Computed values

Crystal; Space group; Method; Electron effective mass [electron masses]
Br2 H1 Sc1; P63/mmc; MS0; 1.73
Ag1 Al1 S2; P3m1; HSE06 hybrid DFT; 0.22